{"compound": "K₂MgU₂Se₆", "space_group": "C2/m", "method": "r2SCAN+rVV10", "plasma frequency [eV]": 0.49, "rms Fermi velocity [×10⁵ m/s]": 1.13, "resistivity times mean free path [×10⁻¹⁶ Ω m²]": 256, "lowest plasma frequency [eV]": 0.03, "highest plasma frequency [eV]": 0.81, "resistivity times mean free path along best axis [×10⁻¹⁶ Ω m²]": 94.3}
{"compound": "Mg₃GaSn₂", "space_group": "C2/c", "method": "DFT (r2SCAN)", "absorption of a small sphere in water (400 to 700 nm) [μm²/μm³]": 6.1, "absorption of a small sphere in water (700 to 1350 nm) [μm²/μm³]": 2.8}
{"compound": "Ca2SbAs2", "space_group": "P4/mbm", "method": "r2SCAN+rVV10", "resistivity times mean free path along worst axis [×10⁻¹⁶ Ω m²]": 46.4}
{"compound": "CsCdAuS₂", "space_group": "Cmme", "method": "r2SCAN+rVV10 shifted to the HSE06 gap", "refractive index at long wavelengths": 2.27, "electronic permittivity": 5.15, "refractive index at 589 nm": 2.38, "birefringence at long wavelengths": 0.065, "birefringence at 589 nm": 0.069, "Abbe number": 15}